Q: What does DFT (PBE) give for trigonal SnSi2CGe2 (space group P3m1)?
A: The formation energy from the elements is 0.6 eV per atom.

Q: What does DFT (PBEsol) give for ThCu2Ge2 (space group I4/mmm)?
A: The formation energy from the elements is -0.5 eV per atom.

Q: What does DFT (PBE) give for rhombohedral Cu2NiTi3S8 (space group R-3m) (-0.8% biaxial strain in the (0001) plane)?
A: The average DOS within approximately ±0.4 eV of the Fermi level is 0.421 states/eV per atom, the degree of spin polarisation around EF is 10.94 %, the largest atomic spin magnetic moment is 0.749 μ_B, the ΔE vs. the undeformed cell is 1.179 meV atom⁻¹ and the average in-plane normal stress (+ tensile, − compressive) is -1.190 GPa.

Q: What does PET-OMat-S (machine-learned potential) give for marcasite FeTe2 (+2% uniaxial strain along [010], other dimensions held) (remark: without LO-TO splitting)?
A: The highest phonon wavenumber at q = 0 (without LO–TO splitting) is 251 cm^-1.

Task: estimate the DFT (PBE) result for monoclinic Mg3CdZn2O6 (space group Pm).
Answer: formation energy from the elements -1.9 eV per atom

Q: What does GFN1-xTB (tight binding) give for trigonal ordered Sn0.125Si0.375Ge0.5 (space group P3m1) (+0.5% biaxial strain in the (11-20) plane)?
A: The theoretical band-gap energy is 0.0 eV.

Task: estimate the DFT (r2SCAN) result for tetragonal MgLaTiO4 (space group I4mm).
Answer: total magnetic moment per atom 0.1 μ_B/atom

Q: What does DFT (PBEsol) give for cubic PtSe2 (space group Pa-3)?
A: The ρ is 10.09 g/cm³, the mean nearest-neighbour (NN) spacing is 2.537 angstrom, the lattice constant a is 6.149 angstrom and the mean distance d_avg of the 6 nearest atoms from the Pt site is 2.537 angstrom.
Measurements on PtSe2 (P-3m1) find a density of 9.53 g/cm³.

Q: What does DFT-LDA give for GaAlP2 (space group P-4m2)?
A: The low-frequency dielectric constant is 11.

Q: What does DFT (r2SCAN) give for orthorhombic GaAlNSb (space group Pmm2)?
A: The atomic volume is 18 Å3/atom.

Task: estimate the hybrid DFT (HSE06) result for an ultrathin sheet of ordered Sb2S1.5Se0.5Te (+1% uniaxial strain along a shortest lattice vector).
Answer: theoretical band-gap energy 1.0 eV

Q: What does DFT (PBE) give for an ultrathin sheet of CoRhS2Br2 (remark: doubtful)?
A: The work function φ is 5.7 eV.